Simulation summary

| compound | system | method | remark | effective vibrational energy ħΩ of the charge +1 state along the +1/0 configuration coordinate [meV] | relaxation energy in charge state 0, from the equilibrium geometry of charge state +1 [eV] | Huang-Rhys parameter for charge state 0, from the relaxed geometry of charge state +1 | effective vibrational energy ħΩ of the charge 0 state along the +1/0 configuration coordinate [meV] | PL band width W(0 K) for electron capture by the +1 state [eV] |
|---|---|---|---|---|---|---|---|---|
| monoclinic hafnium oxide | In_Hf center, spin state with total moment 2 μB for defect charge +1 and 1 μB for defect charge 0 | HISS | the same atoms are lower as another defect; such values missed their lab check | 27 | 1.37 | 41 | 29 | 0.53 |